- OH-terminated 4H-SiC(0001) (one OH per surface Si atom), reaction O-H* + Hf(OtBu)4 → O-Hf(OtBu)3* + tBuOH (Hf(OtBu)4 = tetrakis(tert-butoxo)hafnium), 1.80 nm² surface unit cell: rev-vdW-DF2//r2SCAN+rVV10 (remark: not checked against measurements; on the hexagonally stacked one of this polytype's two terraces; the gaseous product is hardly bound there) reaction energy to the adsorbed products, relative to the separated reactants -0.94 eV
- bare Cu(111), reaction Ru(EtCp)(NC4H4) → C11H12NRu* + H* (by C-H scission; Ru(EtCp)(NC4H4) = (ethylcyclopentadienyl)(pyrrolyl)ruthenium) at a full inhibitor layer of butanethiol (bound by BuSH → C4H9S* + ½ H2; 6.1 per nm²), less one molecule per cell,, 1.48 nm² cell, gas at 10 Pa: transition-state theory on r2SCAN+rVV10 (remark: not checked against measurements; with estimated vibrations) Arrhenius activation energy for reaction from the adsorbed state (250 °C) 2.66 eV, lg(A/s⁻¹) for the forward reaction of the adsorbed reactant, T = 250 °C 13.6, log10 of the surface reaction rate constant relative to the adsorbed state, k in s⁻¹, T = 250 °C -12.0, log10 of the back-reaction rate constant in s⁻¹ at 250 °C 7.1, log10 of the reaction probability at 250 °C -25.0
- non-crystalline RuO2 skin on Ru(0001) carrying 3.8 OH groups per nm² (native oxide of ruthenium, modelled), H2 adsorbed on a full inhibitor layer of acetylacetone (enol) (bound by Hacac + OH* → C5H7O2* + H2O; 2.5 per nm²), 1.57 nm² surface unit cell: transition-state theory on rev-vdW-DF2//r2SCAN+rVV10 (remark: r2SCAN+rVV10 missed its lab check on layers' densities and losses; its electronic state is in doubt; may be too slow, as its settled product isn't used; one patch of a glass that a learned potential made) Arrhenius activation energy Ea,des for desorption of the intact molecule, T = 250 °C 0.01 eV, log10 k_des (k_des in s⁻¹) for desorption of the intact molecule at 150 °C 12.7, log10 k_des (k_des in s⁻¹) for desorption of the intact molecule at 250 °C 12.8, log10 k_des (k_des in s⁻¹) for desorption of the intact molecule at 350 °C 12.8, log10 k_des (k_des in s⁻¹) for desorption of the intact molecule at 450 °C 12.8
- ZnO(0001) (wurtzite, hydroxylated, bridging OH 5.6/nm²), reaction O-H* + Hf(NEtMe)4 → O-Hf(NEtMe)3* + HNEtMe (Hf(NEtMe)4 = tetrakis(ethylmethylamido)hafnium), 10 Pa gas pressure, 1.08 nm² cell: transition-state theory on HSE06-D3(BJ)//r2SCAN+rVV10 (remark: not checked against measurements; other bonds change too; the polar slab has an unscreened field; with estimated vibrations) Ea for desorption of the gaseous product (Arrhenius, 250 °C) 0.50 eV, lg(k_des/s⁻¹) for gaseous product desorption, T = 250 °C 11.2
- Cu2O(100) with 5.6 bridging OH per nm² (a model of copper's native oxide), carrying the product of Mo(cht)(CO)3 → Mo(cht)(CO)2* + CO, reaction Mo(cht)(CO)2* + H2 → Mo(cht)(CO)(H2)* + CO, 1.43 nm² surface unit cell: HSE06-D3(BJ)//r2SCAN+rVV10 (remark: not checked against measurements) reaction energy to the adsorbed products, relative to the separated reactants 1.16 eV, reaction energy from the separated reactants to the separated products 1.32 eV, by-product desorption energy 0.17 eV
- bare W(110), reaction Ru(acac)3 → Ru(acac)2* + acac* (Ru(acac)3 = tris(acetylacetonato)ruthenium), 1.48 nm² cell: rev-vdW-DF2//r2SCAN+rVV10 (remark: not checked against measurements; a structure isn't fully relaxed) reaction energy to the adsorbed products, relative to the separated reactants -6.59 eV
- SiOCH model surface of methylated a-SiO2 (2.8 Si-CH3/nm², 1.4 OH/nm²), (1,3-cyclohexadiene)(methylcyclopentadienyl)iridium adsorbed, 10 Pa gas pressure, 1.45 nm² cell: transition-state theory on ωB97M-V//r2SCAN+rVV10 (remark: not checked against measurements; one patch of a glass that a learned potential made; the slab may have a lower form) log₁₀ of the equilibrium fractional surface coverage of the undissociated molecule at 250 °C, reactions excluded -6.4
- clean Mo(110), reaction MoO2Cl2 → MoO2Cl2* (between the inhibitors) at a full inhibitor layer of octylphosphonic acid (bound by OctPO3H2 → PC8H18O3* + ½ H2; 5.9 per nm²), less one molecule per cell,, 1.54 nm² surface unit cell: r2SCAN+rVV10 (remark: not checked against measurements; a product has no bond to the surface, and might desorb; other bonds change too; the reference layer relaxed to a lower form) reaction energy to the adsorbed products, relative to the separated reactants -2.97 eV